DFT results

compound  system  functional  remark  diffuse scattering fraction 1 - p (0 for specular scattering)  excess resistivity × film thickness per surface, thick-film limit [μΩ cm nm]  cross section for diffuse scattering per defect [Å²]  Δ(ρt) relative to the clean surface, per defect per nm² [μΩ cm nm]
Ru/Ir(100) (fcc) with one Ru adatom per cell  118 Å² surface cell  r2SCAN + Boltzmann transport  this method missed its lab check  0.532  3.95  31.4  2.33